First-principles data

crystal & system & functional & remark & O 1s BE shift (initial state only) vs. mean O BE of the defect-free film [eV] & initial-state oxygen 1s core-electron binding energy minus that of the same atom without the defect [eV] \\
\hline
amorphous InGaZnO$_{4}$ generated with a cooling rate of 3 K/ps & O atom (bonded to 1 In and 2 Ga; 2.60 Å from the defect) at interstitial H (charge -1; as H on metal; nearest metals In at 1.8 Å, Ga at 2.1 Å, Ga at 2.6 Å, Ga at 2.8 Å and Ga at 2.8 Å) & DFT-r2SCAN & not checked against measurements; a learned potential made the glass; usually not the lowest form at this charge; includes a lasting rearrangement of the glass; without the cell's charged background, about 0.2 eV higher per unit of positive charge; with the core hole its sign may differ & 0.02 & -0.10 \\